Computed values

HSE gives the (001) face of Sc2InN (space group Cmcm) (6.7 Å film) a work function φ of 3.29 eV.

vdW-DF-C09 gives the (010) face of BaPtBi3 (space group Pmn21) (19.6 Å film) a work function φ of 2.95 eV.

GGA-PBEsol predicts that a (11-20) surface slab of TaNi2P2 (about 15 Å thick (on the ordered crystal's own axes), with Pt for the outermost Ni) has a work function φ of 4.98 eV.

HSE gives a (001) surface slab of CoRh2Te4 (about 12 Å thick (on the ordered crystal's own axes)) (remark: doubtful) a work function φ of 4.67 eV.